Crystal, Symmetry, Method, Result
Na3TlCl4, Pmmm, r2SCAN+rVV10, electron DOS mass mde 0.64 mₑ; Nc at room temperature 1.3e+19 cm^-3; ΔE to next CB 1.08 eV; hole effective mass mh* 0.65 mₑ; effective hole mass for density of states calculations 1.8 mₑ; effective density of states for holes at room temperature 6.1e+19 cm^-3
CdPd3O4, Pm-3n, r2SCAN, shear modulus μ 47.0 GPa; modulus of elasticity in tension 130 GPa; Poisson's coefficient ν 0.39; ρ 8.62 g/cm3; incompressibility K 193 GPa; universal elastic anisotropy index 0.54
YRuGe, Pnma, r2SCAN, electric field gradient Vzz at Y 3.03 ×10²¹ V/m²; EFG asymmetry parameter η at the Y site 0.76; electric field gradient Vzz at Ru 5.91 ×10²¹ V/m²; EFG asymmetry parameter η at the Ru site 0.20; Ru NQCC (absolute value) 65.7 MHz; highest-frequency Ru NQR line 19.6 MHz
BaAc2I8, C2/m, r2SCAN+rVV10, atomic volume 44.1 Å³/atom